WMoS3Se (C2/m, no. 12) by r²SCAN+rVV10 => hole effective mass (harmonic mean over directions) 0.778 mₑ
Be4Si4SbNAs6 (P1, no. 1) by MS-PBEl (remark: doubtful: the gap is so narrow that the bands may be inverted) => hole effective mass (harmonic mean over directions) 0.253 mₑ
SnAu2F8 (P-1, no. 2), freestanding sheet, 2 monolayers by r²SCAN+D3(BJ)-ATM (remark: doubtful) => hole effective mass (harmonic mean over directions) 5.767 mₑ
LiYPo2 (R-3m, no. 166) by PBEsol => hole effective mass (harmonic mean over directions) 0.238 mₑ, GH 19.78 GPa, Young's modulus (Voigt–Reuss–Hill average) 49.57 GPa, elastic tensor component C11 66.11 GPa, elastic tensor component C12 19.26 GPa
Zr2PtS6 (C2/m) by r²SCAN+D3(BJ) (remark: doubtful) => hole effective mass (harmonic mean over directions) 1.069 mₑ
Al2SiS (I-42d, no. 122) by LDA => hole effective mass (harmonic mean over directions) 0.578 mₑ, GH 34.34 GPa, Young's modulus (Voigt–Reuss–Hill average) 88.80 GPa, elastic tensor component C11 99.07 GPa, elastic tensor component C12 60.52 GPa, elastic tensor component C13 54.57 GPa
In4Ga2ScAlO12 (P1, no. 1) by PBEsol (remark: doubtful: it relaxed to a cell whose proportions differ from the given one's by over 8%) => hole effective mass (harmonic mean over directions) 2.261 mₑ, mixing enthalpy with respect to P1 In2GaAlO6 and P1 In2GaScO6 -1.873 meV per atom
WSe3O12 (R-3) by r²SCAN => hole effective mass (harmonic mean over directions) 2.172 mₑ, mixing enthalpy with respect to R-3c WO3 and R-3c SeO3 1.270 meV per atom
Ba2SiSeS4 (Cm, no. 8) by r²SCAN (remark: doubtful) => hole effective mass (harmonic mean over directions) 1.105 mₑ
MgZn2HgSeTe3 (Pm, no. 6) by PBEsol (remark: doubtful) => hole effective mass (harmonic mean over directions) 0.428 mₑ
BaPb2SrO4 (Cmmm, no. 65) by r²SCAN+rVV10 (remark: doubtful) => hole effective mass (harmonic mean over directions) 0.163 mₑ
SrPbZn2O2S2 (P3m1, no. 156) by rev-vdW-DF2 (remark: doubtful) => hole effective mass (harmonic mean over directions) 1.408 mₑ
Lu2VBiO8 (I-4, no. 82) by PBEsol (remark: doubtful) => hole effective mass (harmonic mean over directions) 2.550 mₑ
AgInSeTe (Cc, no. 9) by LAK => hole effective mass (harmonic mean over directions) 0.221 mₑ
ordered CdS0.6Te0.4 (Imm2, no. 44) by PBEsol (remark: doubtful: the gap is so narrow that the bands may be inverted) => hole effective mass (harmonic mean over directions) 0.418 mₑ
SnHfS3 (Pnma, no. 62) by PBEsol => hole effective mass (harmonic mean over directions) 0.572 mₑ
Hf2Pt2AlSb (I-42d, no. 122) by PBEsol => hole effective mass (harmonic mean over directions) 0.594 mₑ
Pb4CdS5 (I4) by r²SCAN => hole effective mass (harmonic mean over directions) 0.366 mₑ
ZnIn2S4 (P-42m, no. 111) by PBEsol => hole effective mass (harmonic mean over directions) 0.411 mₑ, GH 22.65 GPa, Young's modulus (Voigt–Reuss–Hill average) 57.74 GPa, elastic tensor component C11 60.67 GPa, elastic tensor component C12 33.87 GPa, elastic tensor component C13 34.30 GPa
KCrSeTe (R3m, no. 160) by r²SCAN+rVV10 => hole effective mass (harmonic mean over directions) 0.440 mₑ, maximum local spin moment 3.239 Bohr magnetons
YScNb2O8 (P2, no. 3) by mBJ => hole effective mass (harmonic mean over directions) 2.232 mₑ
Sn2NiF6 (P-3, no. 147), freestanding sheet, 2 monolayers by rVV10 (remark: doubtful) => hole effective mass (harmonic mean over directions) 4.762 mₑ
ZnAg2SiS4 (Fmm2, no. 42) by PBEsol (remark: doubtful) => hole effective mass (harmonic mean over directions) 1.005 mₑ
Ba4S3O (P-43m, no. 215) by BEEF-vdW (remark: doubtful) => hole effective mass (harmonic mean over directions) 2.746 mₑ
AlAsSiS (P3m1), sheet, 3 layers by r²SCAN+D3(BJ) => hole effective mass (harmonic mean over directions) 0.185 mₑ
Zn2SiF8 (C2/m) by r²SCAN+D3(BJ) (remark: doubtful) => hole effective mass (harmonic mean over directions) 2.478 mₑ
K4Ca4As3P (I4mm, no. 107) by PBEsol (remark: doubtful) => hole effective mass (harmonic mean over directions) 1.198 mₑ
InGaS3 (Cmc21, no. 36) by PBEsol+D3(BJ) => hole effective mass (harmonic mean over directions) 0.775 mₑ
MgAl2Se2Te2 (C2, no. 5) by PBEsol (remark: doubtful) => hole effective mass (harmonic mean over directions) 0.375 mₑ
Lu4S5O3 (Cm, no. 8) by PBEsol => hole effective mass (harmonic mean over directions) 1.151 mₑ, GH 28.62 GPa, Young's modulus (Voigt–Reuss–Hill average) 77.26 GPa, maximum zone-centre phonon frequency ω_max of the modelled cell 723.2 cm⁻¹, Voigt-Reuss-Hill Poisson ratio ν_VRH 0.350, aggregate compressional wave velocity VP 4.255 km/s
ZrGeO4 (P4/nbm, no. 125) by LDA (remark: doubtful) => hole effective mass (harmonic mean over directions) 2.025 mₑ
SnZrO3 (R-3, no. 148) by TASK => hole effective mass (harmonic mean over directions) 0.614 mₑ